First-principles data

DFT (r2SCAN) predicts that Ce2P3N7 (C2/c, #15) has an effective density of valence states at 300 K of 5.1e+20 per cm³, a distance to the next valence band of its spin of 0.00 eV and a distance to the valence top of the other spin of 2.14 eV. r2SCAN+U gives CaNiMnO(PO4)2 (Pnma, #62) an effective density of valence states at 300 K of 6.4e+20 per cm³, a distance to the next valence band of its spin of 0.00 eV and a distance to the valence top of the other spin of 0.12 eV. DFT (r2SCAN) predicts that CaAg2US4 (Cm) has an effective density of valence states at 300 K of 2.5e+20 per cm³, a distance to the next valence band of its spin of 0.07 eV and a distance to the valence top of the other spin of 0.24 eV. r2SCAN+rVV10 gives BaUI6 (Cc, #9) an effective density of valence states at 300 K of 7.1e+20 per cm³, a distance to the next valence band of its spin of 0.00 eV and a distance to the valence top of the other spin of 0.55 eV.